Calculated properties

[LAK on r2SCAN geometries] amorphous InGaZnO_x (In/Ga/Zn molar ratio 2/3/1), Ga atom (bonded to 5 O; to 4 O without the defect; 2.54 Å from the defect) at interstitial H (charge -1; as a hydroxyl; nearest metals Ga at 2.5 Å, In at 2.6 Å, In at 2.7 Å, In at 3.0 Å and In at 3.2 Å) (remark: such values missed their lab check; a learned potential made the glass; it may ionize in a larger cell; metals trap two of the electrons, and in HSE06 such forms are almost never as stable as charge +1): C_Q(⁷¹Ga) = 24.2 MHz
[r2SCAN+rVV10] clean InN(11-20), reaction GeH4(g) → GeH3* + H* (dissociative adsorption; GeH3 goes to the N atom and H to the In atom) at two bonded surface atoms (bare In and bare N), 1.40 nm² cell: Ge-N internuclear distance across the new bond in the optimized product structure = 1.84 Å, H-In internuclear distance across the new bond in the optimized product structure = 1.72 Å